DFT results

r2SCAN run on ruthenium metal (space group Fm-3m), pulled along [100] under a steady isostatic pressure of 4 GPa, otherwise free to deform, stress and strain zeroed after pressurization (remark: past the first instability in r2SCAN) finished: enthalpy per atom at 7.5% tensile strain relative to zero strain = 77.4 meV per atom, enthalpy per atom at 10% tensile strain relative to zero strain = 135.2 meV per atom, enthalpy per atom at 12.5% tensile strain relative to zero strain = 206.0 meV per atom, enthalpy per atom at 15% tensile strain relative to zero strain = 287.8 meV per atom, enthalpy per atom at 17.5% tensile strain relative to zero strain = 377.6 meV per atom, enthalpy per atom at 20% tensile strain relative to zero strain = 472.6 meV per atom